{"compound": "PuRb2CsF6", "space_group": "P21/c, no. 14", "method": "r²SCAN shifted to the HSE06 gap", "n(0)": 1.46, "high-frequency dielectric constant": 2.12, "index of refraction n for 589 nm light": 1.47, "birefringence Δn at long wavelengths": 0.010, "birefringence at 589 nm": 0.011, "Abbe no.": 68}